DFT results

Calculations on an interstitial H atom close to the interface of amorphous HfO2 with single-layer WS2 (d = 6.0 Å from interface 1 into a-HfO2, bonding: 1 O (q = +1), 2 Hf (q = -1)) with HISS (remark: one site in one model; one charge is only metastable; not converged with the cell's size; its depth differs with its charge; the same calculation in HSE06 missed its lab check) yield a transition level above valence band of monolayer WS2 (+1/0) of 4.95 eV and a transition level above valence band of monolayer WS2 (+1/-1) of 2.99 eV.